acetylacetone (enol) adsorbed on bare β-Ga2O3(010), molecular adsorbate, areal density 0.73 nm⁻²; r2SCAN+rVV10 (remark: the surface is metastable, as it has a lower form; at best metastable, as a reacted form is lower in r2SCAN+rVV10; a bond of the surface opens); largest O-H bond length change upon adsorption -0.059 Å